DFT results

optB88-vdW predicts that the (11-20) face of MgScAu2Si2 in No. 187 (d_slab = 4.2 Å) has a mean density of states in a window of roughly ±0.2 eV centred on E_F of 0.656 states/eV per atom.